Crystal & Symmetry & Theory & Calculated bandgap energy [eV] \\
\hline
InNiBi & F$\bar{4}$3m, no. 216 & HSEsol & 0.00 \\